| crystal | case | theory | remark | result |
|---|---|---|---|---|
| α-cristobalite SiO2(101) with a single-silanol density of 4.9 nm⁻² | reaction O-AlCl2* + N2H4 → O-AlCl(NHNH2)* + HCl (co-reactant's ligand exchange; following O-H* + AlCl3 → O-AlCl2* + HCl; the grafted Al is bonded to one O and one OH of the surface), 1.63 nm² surface cell | rev-vdW-DF2//r²SCAN+rVV10 | not checked against measurements; includes a rearrangement of the surface | adsorption energy before reaction (negative if bound) -1.18 eV |
| clean β-Si3N4(10-10) surface | etch step HBr(g) → Br (on 1 Si) + H (on 1 N) (HBr splitting its H-Br bond, starting over Si and N), 1.32 nm² supercell | r²SCAN+rVV10 | not checked against measurements | adsorption energy before reaction (negative if bound) -0.71 eV; reaction energy (from the separated reactants to the product) -2.07 eV |
| bare θ-TaN(0001), ending in Ta | etch step HF(g) → F (on 3 Ta) + H (on 3 Ta) (HF breaking its H-F bond), 0.89 nm² cell | RPBE//r²SCAN+rVV10 | not checked against measurements; its electronic state is in doubt; the surface is metastable, as it has a lower form | adsorption energy before reaction (negative if bound) -0.05 eV; reaction energy (from the separated reactants to the product) -2.68 eV |
| m-HfO2(-111) surface with mixed hydroxylation, 2.3 bridging and 2.3 terminal OH per nm² | reaction O-H* + SiH3(NiPr2) → O-SiH3* + HNiPr2 (first ligand exchange), surface cell area 1.31 nm² | r²SCAN+rVV10 | not checked against measurements | adsorption energy before reaction (negative if bound) -1.02 eV; reaction energy (from the separated reactants to the separated products) -0.99 eV; reaction energy (from the separated reactants to the separated products, at the best site found) -1.08 eV |
| Cl-terminated Ge(111) | reaction GeCl2(g) + Cl* → GeCl3* (insertion in a surface bond) at a surface Ge atom, surface cell area 1.25 nm² | r²SCAN+rVV10 | not checked against measurements | adsorption energy before reaction (negative if bound) -0.31 eV; reaction energy (from the separated reactants to the product) -0.30 eV |
| clean Si(001)-(2×1) whose top two atomic layers are Ge | reaction SiH3CH3(g) → SiH2CH3* + H* (dissociative adsorption) at the two atoms of one dimer (bare Ge and bare Ge), surface cell area 2.36 nm² | r²SCAN+rVV10 | not checked against measurements | adsorption energy before reaction (negative if bound) -0.48 eV; reaction energy (from the separated reactants to the product) -1.59 eV |
| GaAs(111)B-2×2 free of foreign adsorbates | reaction Zn(C2H5)2(g) → ZnC2H5* + C2H5* (dissociative adsorption) at two atoms of one trimer (bare As and bare As), surface cell area 1.66 nm² | r²SCAN+rVV10 | not checked against measurements | adsorption energy before reaction (negative if bound) -0.51 eV; reaction energy (from the separated reactants to the product) -1.25 eV |
| OH-functionalized amorphous InGaZnO4 (6.9 groups/nm²) | reaction OH* + EtOH → OEt* + H2O (surface group's replacement), 1.16 nm² surface cell | HSE06-D3(BJ)//r²SCAN+rVV10 | not checked against measurements; one patch of a glass that a learned potential made | adsorption energy before reaction (negative if bound) -1.00 eV; reaction energy (from the separated reactants to the separated products) 0.11 eV; reaction energy (from the separated reactants to the separated products, at the best site found) -0.18 eV; reaction energy (from the separated reactants to the adsorbed products, before desorption) -0.58 eV; desorption energy of the gaseous product 0.68 eV |
| Si(100)-(2×1), with one OH and one H on each dimer, and every OH on the same side of the row | etch step (*Si)2(*SiH)Si(OH) + HBr(g) → (*Si)2SiBr(OH) + *SiH2 (HBr breaking the Si-Si dimer bond), 1.18 nm² cell | rev-vdW-DF2//r²SCAN+rVV10 | not checked against measurements; a proton is already shared or passed in the adsorbed state; the surface is metastable, as it has a lower form | adsorption energy before reaction (negative if bound) -0.48 eV |
| GaN(0001), with OH on three in four of the top Ga atoms and H2O on the rest | reaction O-H* + AlMe3 → O-AlMe2* + CH4 (first ligand exchange), 1.05 nm² cell | HSE06-D3(BJ)//r²SCAN+rVV10 | not checked against measurements; other bonds change too; the polar slab has an unscreened field | adsorption energy before reaction (negative if bound) -1.40 eV |
| clean InN(10-10) | reaction CBr4(g) → CBr3* + Br* (dissociative adsorption; CBr3 goes to the In atom and Br to the N atom) at two bonded surface atoms (bare In and bare N), 1.61 nm² cell | rev-vdW-DF2//r²SCAN+rVV10 | not checked against measurements | adsorption energy before reaction (negative if bound) -1.09 eV; reaction energy (from the separated reactants to the product) -1.69 eV |
| otherwise H-covered C(001)-2×1 (diamond) | reaction PH3(g) → PH2* + H* (dissociative adsorption) at the two atoms of one dimer (bare C and bare C), surface cell area 1.01 nm² | HSE06-D3(BJ)//r²SCAN+rVV10 with a ωB97M-V cluster correction | not checked against measurements | adsorption energy before reaction (negative if bound) -0.26 eV; reaction energy (from the separated reactants to the product) -3.32 eV |